First-principles data

BaIr₂PdGa₄ (R-3m, no. 166), point defect Va(Pd)⁰, 32-atom host supercell, chemical potentials taken from the elemental phases; DFT-LDA (remark: doubtful: it includes the strain energy of another functional's geometry); energy of formation 1.30 eV
Mg2VO4 (Fd-3m), Sc substituting for V, 1 in 4; r2SCAN meta-GGA; average DOS within approximately ±0.4 eV of the Fermi level 0.242 states/eV per atom; spin polarization near E_F 89.45 %; total spin moment m_s of the cell 1.999 μB; largest local magnetic moment (spin contribution) 0.968 μB
Zr2TiN2 (C2/m), neutral N vacancy (next to 2 Ti and 4 Zr), 30-atom cell, from the pure elements; HSE06 hybrid DFT (remark: doubtful: it includes the strain energy of another functional's geometry); energy of formation 4.14 eV
Sc₄Ru₃In (P4/mmm, no. 123), point defect Ti(Sc), 1/16 substitution; HSE06 hybrid DFT; substitution energy -0.02 eV
W₃Ni₂N (P4₁32, no. 213), point defect Va(Ni)⁰, cell size N_atoms = 24; optPBE-vdW; average DOS within approximately ±0.4 eV of the Fermi level 0.594 states/eV per atom
RuCo2Ni (P-6m2), (11-20) surface, 5.1 Å film; HSE06 hybrid DFT (remark: doubtful: it includes the strain energy of another functional's geometry); E_surf 1.87 J/m^2
(100)-oriented Ag₂AlBO₄ surface (I-4, no. 82), t_film = 12.0 Å; optPBE-vdW; IP 5.70 eV
RuIr₂NiAl₄ (P4mm, no. 99); TPSS; average DOS within approximately ±0.4 eV of the Fermi level 0.261 states/eV per atom
LaFe₂Si (R3m, no. 160), point defect Va(Si)⁰, 32-atom host supercell, chemical potentials taken from the elemental phases; DFT (PBEsol); energy of formation 3.12 eV
ScIn₂N₃ (P3m1, no. 156); DFT (PBEsol); calculated maximum gap around the Fermi energy 0.685 eV; calculated E_gap (HOMO-LUMO) 0.685 eV
SrCuO₄ (P-1, no. 2); r²SCAN+D3(BJ); heat of formation -1.31 eV per atom
Mn3Ga2Al2, (100) film, about 8 Å thick (on the ordered crystal's own axes), with Tl for the outermost Al; r2SCAN meta-GGA; work function 4.21 eV
α-Mg, point defect Sn(Mg), 1/36 substitution; DFT (PBEsol) (remark: doubtful); substitution energy -0.57 eV
(11-20)-oriented Rb₂YScS₄ surface (P-3m1, no. 164), t_film = 3.9 Å; HSE06 hybrid DFT; E_surf 0.36 J/m^2
Mo₃S₂SeTe₃ (Cm, no. 8), atomically thin sheet, number of layers: 2; r²SCAN+rVV10 (remark: doubtful); IP 5.54 eV
CoCu3 (P-6m2), (11-20) surface, 7.5 Å film; AM05 (remark: doubtful: it includes the strain energy of another functional's geometry); E_surf 2.44 J/m^2
Fe4PtNi3 (P4/mmm), neutral Ni-on-Fe antisite, 32-atom cell; r2SCAN meta-GGA; average outward movement of the atoms coordinating the defect site -0.021 angstrom; largest displacement of a host atom 0.027 angstrom
Sn5Se4 (P21/c), neutral Se vacancy (site 1 of 2), 36-atom cell; DFT (PBEsol); average outward movement of the atoms coordinating the defect site -0.168 angstrom; largest displacement of a host atom 1.341 angstrom
Ru₂GeSn (P4/mmm, no. 123); DFT (PBEsol) (remark: without LO-TO splitting); highest Γ-point phonon frequency 249 cm-1
CaMnSb2 (P4/nmm), (101) surface, 11.9 Å film; DFT (PBEsol) (remark: not the ground state); calculated energy band gap 0.00 eV
TaMo₆ (R-3, no. 148), point defect Pb(Ta), 1/5 substitution; DFT (PBEsol); average DOS within approximately ±0.4 eV of the Fermi level 0.603 states/eV per atom
BaCaMgZn (F-43m, no. 216); PBEsol+D3(BJ); average DOS within approximately ±0.4 eV of the Fermi level 0.865 states/eV per atom
FeSeO3F (P21/c), neutral Se-on-Fe antisite, 48-atom cell; r2SCAN meta-GGA (remark: not the ground state); calculated maximum gap around the Fermi energy 1.541 eV; calculated E_gap (HOMO-LUMO) 0.000 eV
Hf₃Co (Cmcm, no. 63), point defect Va(Hf)⁰ (15-fold site), 24-atom supercell, Co-rich conditions; SOGGA (remark: doubtful: it includes the strain energy of another functional's geometry); energy of formation 3.08 eV